Computed values

formula & case & method & result \\
\hline
HMe-amd adsorbed on Al/Cu-terminated θ-CuAl2(101) & HMe-amd: N,N'-dimethylacetamidine & rev-vdW-DF2 & shortest N–Al bond length between adsorbate and surface 1.97 Å; longest C–N bond in the adsorbed species 1.47 Å; C–C bond distance in the adsorbate 1.50 Å \\
HN(CH3)2 on Al/Cu-terminated η2-CuAl(001) (axis setting b < c < a) & - & rev-vdW-DF2 & shortest N–Al bond length between adsorbate and surface 2.08 Å; d_C–N of the adsorbed species 1.48 Å \\